Crystal & Symmetry & Case & Theory & Remark & Surface energy σ [J/m²] \\
\hline
orthorhombic YHf3Ir2 & #26 & (102) face & r2SCAN & - & 1.81 \\
tetragonal Sr4Ca11TiO16 & #139 & (103) face & r2SCAN & may be polar & 0.84 \\
tetragonal NiCdIn4 & #140 & (102) face, NSP calculation & r2SCAN & - & 0.59 \\
Y2InGe2 & P4/mbm & (110) surface & r2SCAN & - & 0.94 \\
tetragonal MgH2 & - & (100) face & r2SCAN & - & 0.65 \\
orthorhombic ScGeTe4 & #36 & (010) face & r²SCAN+rVV10 & - & 0.20 \\
TlNdS2 & R-3m & (0001) surface & r²SCAN+rVV10 & may be polar & 0.89 \\
triclinic Mg3Al4Hf(HPO4)4(PO4)4·8H2O & #1 & (100) face & r2SCAN & perhaps lowered by a distortion & 0.61 \\
orthorhombic CsDyCdSe3 & #63 & (130) face & r²SCAN+rVV10 & - & 0.44 \\
triclinic Zn12ZrGe5O24 & #1 & (10-1) face & r2SCAN & - & 1.03 \\
cubic Cs2NaSbCl6 & - & (110) face & r²SCAN+rVV10 & - & 0.28 \\
Ag8CuHg4Ge3O16 & P1 & (1-10) surface & r2SCAN & - & 0.40 \\
orthorhombic Rb2AgVSe4 & #70 & (013) face & r²SCAN+rVV10 & - & 0.28 \\
trigonal HfNb3Al2C2 & #156 & (0001) face & r2SCAN & - & 2.23 \\
Pb5TeS4 & R-3m & (10-14) surface & r²SCAN+rVV10 & - & 0.44 \\
orthorhombic BaNd2S4 & #62 & (101) face & r²SCAN+rVV10 & - & 0.80 \\
orthorhombic AuSi & #62 & (201) face & r2SCAN & - & 0.71 \\
tetragonal AgZn2AlS4 & #121 & (101) face & r2SCAN & - & 0.57 \\
monoclinic CaMg15Te8S8 & #5 & (201) face & r2SCAN & - & 0.48 \\
rhombohedral Ba2La2MgTi3O12 & #166 & (10-11) face & r2SCAN & perhaps lowered by a distortion & 1.23 \\
L12 VPd3 & - & (111) face & r2SCAN & - & 1.58 \\
Lu17Al6WO36 & P1 & (01-1) surface & r2SCAN & may be polar & 1.64 \\
orthorhombic BaO3 & #41 & (111) face & r2SCAN & may be polar & 0.73 \\
BaZr(AsO4)2 & C2/m & (101) surface & r2SCAN & - & 0.60 \\
Ga4SnO7 & Pmn21 & (100) surface & r2SCAN & - & 0.85 \\
filled β-Mn-type Mo3Ni2N & - & (310) face, NSP calculation & r2SCAN & - & 2.93 \\
orthorhombic ReO2F3 & #64 & (021) face & r²SCAN+rVV10 & - & 0.13 \\
tetragonal ordered Cd0.2Zn0.8Se & #119 & (001) face & r2SCAN & - & 0.55 \\
tetragonal K2HgO2 & #139 & (001) face & r²SCAN+rVV10 & - & 0.36 \\
orthorhombic ScCuZn & #38 & (100) face & r2SCAN & - & 1.65 \\
wurtzite MgTe & - & (21-30) face & r2SCAN & - & 0.36 \\
monoclinic Y8Sc18VN27 & #12 & (20-1) face & r2SCAN & - & 1.65 \\